According to r²SCAN, Ti at the fcc Rh Σ7 (321)[-111] symmetric tilt GB (replacing rhodium 1.4 Å from the grain-boundary plane, one solute atom for every 0.81 nm²) (remark: this method missed its lab check) has a segregation energy from a substitutional site in bulk Rh (negative if bound) of 0.29 eV.